adatom of lanthanum on the (101)-oriented surface of ThSi₂-type LaSi₂ terminated by silicon atoms, lowest-energy displacement pattern found for the top atoms in the termination's own unit cell by RPBE (remark: not checked against measurements; its lowest form is La on Si's site plus Si adatom; this form of the face wouldn't be stable in equilibrium) => effective formation energy at 300 °C relative to the stoichiometric bulk crystal 1.18 eV
Al₈Mo₃ (C2/m), Moᵢ defect, cell_angle_beta 101 by RPBE (remark: not checked against measurements; its lowest form is Mo on Al's site plus Al interstitial) => E_f,eff (300 °C, stoichiometric composition) 4.99 eV, binding energy E_b (> 0 is attractive) for Mo on Al's site and Al interstitial 0.15 eV